YPt2Ge [P63/mmc] | r2SCAN | lattice constant a 4.343 Å | lattice constant c 9.116 Å
Y3Pd2Sn3 [#189] | r2SCAN | lattice constant a 7.599 Å | lattice constant c 3.770 Å | density 7.360 g/cm³ | mean distance to the nearest neighbour 2.922 Å | shortest distance between two atoms 2.878 Å